First-principles data

O interstitial near the amorphous ZrO₂/amorphous Al₂O₃ interface, 1.2 Å into amorphous Al₂O₃ from interface 2, bonded to 1 Al + 1 O + 1 Zr at charge 0 and to 2 Al + 1 Zr at charge -2 / r²SCAN (remark: one site in one model; the defect moves or rebonds away from this site; not converged with the cell's size; its depth differs with its charge; the same calculation in HSE06 missed its lab check) / transition level above valence band of amorphous ZrO2 (0/-2): 1.38 eV